Computed values

MoCl5 adsorbed on a full inhibitor layer of butylphosphonic acid (bound by BuPO3H2 + OH* → PC4H10O3* + H2O; 0.7 per nm²) on methylated a-SiO2 slab modeling SiOCH, bearing 2.8 Si-CH3 groups and 1.4 OH groups per nm² (1.45 nm² cell) was studied in HSE06-D3(BJ)//r²SCAN+rVV10 (remark: not checked against measurements; one patch of a glass that a learned potential made; the slab may have a lower form), where its non-dissociative adsorption energy (negative if bound) equals -1.51 eV.
Mo(CO)6 adsorbed on a full inhibitor layer of butyltrihydroxysilane (bound by Si(nBu)(OH)3 + NH2* → SiC4H11O3* + NH3; 3.4 per nm²), less one molecule per cell, on a-Si3N4 surface bearing 4.3 NH2 groups and 4.3 NH groups per nm² (1.16 nm² cell) was studied in rev-vdW-DF2//r²SCAN+rVV10 (remark: not checked against measurements; one patch of a glass that a learned potential made; the reference layer relaxed to a lower form; the slab has a lower form), where its non-dissociative adsorption energy (negative if bound) equals -0.74 eV.
Within r²SCAN+rVV10, tetrakis(dimethylamido)hafnium adsorbed on a full inhibitor layer of butanal (bound by butanal → C4H7O* + ½ H2; 3.8 per nm²), less one molecule per cell, on clean (0001) facet of Ru (1.57 nm² cell) (remark: not checked against measurements) is found to have a non-dissociative adsorption energy (negative if bound) of -1.16 eV.
MoO2Cl2 adsorbed on a full inhibitor layer of butylphosphonic acid (bound by BuPO3H2 → PC4H10O3* + ½ H2; 5.4 per nm²) on clean (110) facet of W (1.48 nm² cell) was studied in r²SCAN+rVV10 (remark: not checked against measurements; the adsorbed precursor is ionized, so this holds only at about one per cell), where its non-dissociative adsorption energy (negative if bound) equals -1.10 eV.